S_Cu substitutional defect at the Σ5 (310)[001] symmetric tilt GB in CuAl$_2$ (θ), 0.91 nm² per solute atom by GGA-PBEsol (remark: not checked against measurements; the solute relaxes over 1 Å off that site) -> segregation energy from its most stable form, off the lattice sites beside an empty Cu site, in bulk CuAl2 (negative if bound) (most stable site) -0.95 eV